Calculated properties

Formula & Symmetry & Case & Method & Remark & Net magnetic moment [μB/atom] \\
\hline
(111) MoO2 surface & #225 & 8.5 Å thick film & DFT (LDA) & - & 0.63 \\
Fe5Si2Ge & I4/mmm & - & WC & - & 0.47 \\
(111) ReTl2Cl6 surface & #225 & 16.9 Å thick film & DFT (r2SCAN) & not the ground state & 0.33 \\
(11-20) CrZnLa2O6 surface & #148 & 8.3 Å thick film & r2SCAN+rVV10 & - & 0.20 \\
(100) AgAu2Mn surface & #119 & 8.0 Å thick film & DFT (r2SCAN) & - & 1.17 \\
(100) Pt7MnSi2 surface & #139 & 3.9 Å thick film & DFT (r2SCAN) & not the ground state & 0.50 \\
Fe2Co2PtNi & P-3m1 & (10-10) surface, 14.0 Å film & DFT (r2SCAN) & - & 1.79 \\
SnTa5 & - & thin (010)-oriented layer, ≈14-Å-thick layer, film plane {110} in the underlying cubic frame, outermost Ta exchanged for V & DFT (r2SCAN) & - & 0.61 \\
(100) Cu2PtCo surface & #139 & 5.5 Å thick film & DFT-PBEsol & - & 0.54 \\
SrAgCrTe3 & P21/m & (010) surface, 4.2 Å film & DFT (r2SCAN) & - & 0.50 \\
Pt2SnVSe8 & #12 & 2D form, 1L nanosheet & r2SCAN+rVV10 & - & 0.09 \\
(101) Co4LaCaAs4 surface & #123 & 3.7 Å thick film & DFT (r2SCAN) & - & 0.65 \\
Ir2NiO6 & P42/mnm & - & DFT (LDA) & - & 0.14 \\
(10-10) Ni2Fe surface & #189 & 5.9 Å thick film & HSE12 & doubtful: the cells may be in different spin or electronic states, so their differences needn't come from the stated change & 1.61 \\
(001) NiCo surface & #62 & 9.9 Å thick film & hybrid DFT (HSE06) & - & 1.40 \\
NiAuBaF6 & #5 & - & B3LYP & - & 0.11 \\
Cu5Ni4Co & #12 & - & HISS & - & 0.41 \\
NiFe & - & (110) film, about 9 Å thick ({100} on the underlying cubic axes), with Ru for the outermost Fe & WC & - & 1.27 \\
BaCoF6 & R-3m & (11-20) surface, 7.3 Å film & DFT (r2SCAN) & - & 0.62 \\
(110) AlFeMnW surface & #216 & 10.3 Å thick film & DFT-PBEsol & - & 0.32 \\
(010) Fe9Ge surface & #12 & 6.0 Å thick film & DFT (r2SCAN) & - & 2.47 \\
(100) Ga3Co4Ta surface & #139 & 4.1 Å thick film & r2SCAN+rVV10 & - & 0.50 \\
Rh5Cr2 & - & thin (001)-oriented layer, ~10 Å thick ({11-23} of the parent hexagonal lattice), outermost Rh replaced by Au & DFT-PBEsol & doubtful & 0.15 \\
NiMg4O5 & #12 & - & PBEsol+SOC & - & 0.20 \\